Computed values

Q: What does r2SCAN give for Pb₄SSe₂Te (I-42m)?
A: The mean atomic volume is 40.8 Å³ per atom.

Task: estimate the r2SCAN result for La4RhAg3 (Pmm2) (-2.25% biaxial strain in the (100) plane).
Answer: unit-cell edge length a 4.204 Å, unit cell dimension b 4.785 Å, lattice constant c 10.82 Å, calculated density 7.495 g/cc, nearest-neighbor distance averaged over all atoms 2.912 Å and longest La–X distance (X = first-shell neighbor) 3.316 Å

Task: estimate the PBEsol+DMFT result for Ba₂CoB₂O₆ (R-3m) (+2.4% biaxial strain in the (0001) plane).
Answer: highest long-lived on-site d-electron moment in the paramagnetic (PM) phase 2.890 μ_B and largest instantaneous d-shell magnetic moment 2.909 μ_B

Q: What does HSE06 give for MgHgPb₂P₄ (I-4)?
A: The theoretical band-gap energy is 0.35 eV.